Simulation summary

When Li3WO3H3 in R3, #146 is calculated with HSE06, the volume is 10.1 Å³ per atom.

When LaNiRhSn2 in P4/nmm, #129 (-4.5% biaxial strain in the (001) plane) is calculated with PET-OMat-S (machine-learned potential), the volume is 20.5 Å³ per atom.